Computed values

Rh8AuB5 in C2/m / r²SCAN / orbital-resolved DOS at EF for Rh 4d (eV⁻¹ per Rh atom): 0.62 / orbital-resolved DOS at EF for Au 5d (eV⁻¹ per Au atom): 0.15 / orbital-resolved DOS at EF for B 2p (eV⁻¹ per B atom): 0.10
NiPtAu in I4mm, tetragonal / r²SCAN / orbital-resolved DOS at EF for Ni 3d (eV⁻¹ per Ni atom): 1.22 / orbital-resolved DOS at EF for Pt 5d (eV⁻¹ per Pt atom): 0.68 / orbital-resolved DOS at EF for Au 5d (eV⁻¹ per Au atom): 0.15
Y3Ru2Zn4 in C2/m, monoclinic / r²SCAN / orbital-resolved DOS at EF for Y 4d (eV⁻¹ per Y atom): 0.57 / orbital-resolved DOS at EF for Ru 4d (eV⁻¹ per Ru atom): 0.56 / orbital-resolved DOS at EF for Zn 3d (eV⁻¹ per Zn atom): 0.011
Ag3Sb in Pmm2, orthorhombic / r²SCAN / orbital-resolved DOS at EF for Ag 4d (eV⁻¹ per Ag atom): 0.045 / orbital-resolved DOS at EF for Sb 5s (eV⁻¹ per Sb atom): 0.047 / orbital-resolved DOS at EF for Sb 5p (eV⁻¹ per Sb atom): 0.48
Sr2Cu6P5 in I4/mmm / r²SCAN / orbital-resolved DOS at EF for Sr 4d (eV⁻¹ per Sr atom): 0.12 / orbital-resolved DOS at EF for Cu 3d (eV⁻¹ per Cu atom): 0.11 / orbital-resolved DOS at EF for P 3p (eV⁻¹ per P atom): 0.25
Sc3Fe4P4 in Immm, orthorhombic / r²SCAN / orbital-resolved DOS at EF for Sc 3d (eV⁻¹ per Sc atom): 0.56 / orbital-resolved DOS at EF for Fe 3d (eV⁻¹ per Fe atom): 0.90 / orbital-resolved DOS at EF for P 3p (eV⁻¹ per P atom): 0.16
SrLa5 in P4/mmm, tetragonal / r²SCAN / orbital-resolved DOS at EF for Sr 4d (eV⁻¹ per Sr atom): 0.52 / orbital-resolved DOS at EF for La 5d (eV⁻¹ per La atom): 0.66 / orbital-resolved DOS at EF for La 4f (eV⁻¹ per La atom): 0.076
TlS in R-3m / r²SCAN+rVV10 / orbital-resolved DOS at EF for Tl 6s (eV⁻¹ per Tl atom): 0.037 / orbital-resolved DOS at EF for Tl 6p (eV⁻¹ per Tl atom): 0.014 / orbital-resolved DOS at EF for S 3p (eV⁻¹ per S atom): 0.075